Computed values

When ordered Cd₀.₅Hg₀.₅As₂ (F222) is calculated with r2SCAN+D4 (remark: doubtful: it includes the strain energy of another functional's geometry), the energy relative to the composition-weighted average of CdAs₂ and HgAs₂ in their I4122 forms is 6.196 meV atom⁻¹.